Simulation summary

## elementary step WO2Cl2* → WOCl2* + O* on the Si termination of tetragonal WSi2(112) at 8.0 nm⁻² Cl precoverage, 1.24 nm² cell
harmonic transition-state theory on optB88-vdW//rev-vdW-DF2 results
remark: the same calculation in rev-vdW-DF2 missed its lab check on clean surfaces' barriers; the layer has a lower arrangement that the search missed; the surface itself rearranges; the layer rearranges into a higher form than its reference, and a lower one may exist; may include a further rebuilding of the surface; may be too fast, as any rise to the separated fragments isn't counted
log10 of the reaction probability per collision from the gas (300 °C, if the layer doesn't block it): -8.1

## amorphous In-Zn oxide (In:Zn = 1:1), O atom (neighbours In at 2.05 Å (which has 4 O), In at 2.06 Å (5 O), In at 2.15 Å (6 O); 3.3 Å from the defect) at an O vacancy (charge +2; the missing O was bonded to 4 In; nearest metals In at 2.3 Å, In at 2.5 Å, In at 2.7 Å, In at 2.8 Å and Zn at 3.1 Å)
LAK ΔSCF on r2SCAN geometries results
remark: not checked against measurements; a learned potential made the glass; includes a lasting rearrangement of the glass; without the cell's charged background, about 0.2 eV higher per unit of positive charge
core-level O 1s binding-energy shift (relative to its element's mean in the defect-free film): 0.29 eV

## AlN(0001) slab with a mixed top termination of 75% Al–OH and 25% Al–H2O, Cl atom (bonded to Mo; one of 2 alike) of intact adsorbed MoO2Cl2, coverage 1.00 per nm²
r2SCAN on r2SCAN+rVV10 geometries results
remark: the slab has an unscreened polarization field; the surface is metastable, as it has a lower form; less sure, as electrons probably drifted into a level that the hole pulls down
Bader charge of Cl (with the core hole, counting its charge): 0.12 e
adsorbate's gain of Bader electrons with the core hole (which overstates the charge transfer): 0.22

## low quartz (silicon(IV) oxide), pair made of H at an interstitial site and P on the Si site, net spin 1 μB at charge +1 and 0 μB at charge 0, in a metastable form at charge +1
HISS results
remark: one charge is never the lowest (negative U); one vibration describes it poorly; such barriers missed their lab check, and real ones can be far lower
Marcus capture barrier (hole capture at charge 0): 0.00 eV

## 4H-carborundum [P63mc, #186], pair made of N at an interstitial site and N on the C site, 4H polytype, charge +1, Cs symmetry, local vibrational mode: the 2nd highest of 5
r²SCAN results
share of the mode's kinetic energy (on the defect's N nearest to C): 0.75
share of the mode's kinetic energy (on a Si 1.67 Å from the defect's N): 0.15
share of the mode's kinetic energy (on a Si 1.72 Å from the defect's N): 0.06
angle of the motion from the c axis (for the defect's N nearest to C): 36 degrees

## hafnium(IV) carbide [Fm-3m, #225], Sb on the C site, rich limits set by the pure elements or spontaneous vacancies, ignoring other compounds
optB86b-vdW on r2SCAN geometries results
remark: not checked against measurements
solution energy (Hf-rich, Sb from bulk Sb): 4.68 eV
solution energy (C-rich, Sb from bulk Sb): 6.09 eV

## single K atom on free-standing monolayer 1H-MoSe2 with a V_MoSe3 vacancy complex (one Mo and three neighbouring Se, cut from the upper face)
HSE06+rVV10 on r2SCAN+rVV10 geometries results
remark: not checked against measurements
barrier to pass through the sheet from where it lands (from above): 2.31 eV
barrier to pass through the sheet from where it lands (from below): 2.40 eV

## β-Si3N4(0001) terminated with 6.0 OH and 6.0 NH groups per nm², reaction O-H* + WF6 → O-WF5* + HF (first ligand exchange), 1.50 nm² cell
transition-state theory on RPBE//r2SCAN+rVV10 results
remark: r2SCAN+rVV10 missed its lab check on barriers; a lower path may exist
log10 of the rate of crossing the barrier in s⁻¹ (from the gas at 1 Torr, per free site, 100 °C): -21.5
log10 of the rate of crossing the barrier in s⁻¹ (from the gas at 1 Torr, per free site, 200 °C): -16.8
log10 of the rate of crossing the barrier in s⁻¹ (from the gas at 1 Torr, per free site, 300 °C): -13.7
log10 of the rate of crossing the barrier in s⁻¹ (from the gas at 1 Torr, per free site, 400 °C): -11.5